First-principles data

At the DFT-HSE06 level, polar orthorhombic (Pca21) HfO2 with Al on 3.12% of the cation sites and Ta on 3.12% of the cation sites (stress-free, one quasi-random Hf30AlTaO64 cell) (remark: not checked against measurements) shows a Hill bulk modulus of 208 GPa and a Hill shear modulus of 113 GPa.
At the r2SCAN+rVV10 level, tetragonal (P42/nmc) ZrO2 with Ge on 25% of the cation sites (stress-free, one quasi-random Zr24Ge8O64 cell) (remark: not checked against measurements; the tetragonal cell is distorted, and is tetragonal only on average) shows a Hill bulk modulus of 160 GPa and a Hill shear modulus of 48 GPa.
According to r2SCAN+rVV10, tetragonal P42/nmc HfO2 co-doped with Sc on 6.25% of cation sites and F on 3.12% of anion sites (stress-free, one quasi-random Hf30Sc2O62F2 cell) (remark: not checked against measurements) has a Hill bulk modulus of 186 GPa and a Hill shear modulus of 51 GPa.
At the DFT-r2SCAN level, Sn-doped polar orthorhombic (Pca2_1) HfO2 with Sn on 3.12% of the cation sites and uncompensated vacancies on 1.56% of the O sites (stress-free, one quasi-random Hf31SnO63 cell) (remark: not checked against measurements) shows a Hill bulk modulus of 207 GPa and a Hill shear modulus of 111 GPa.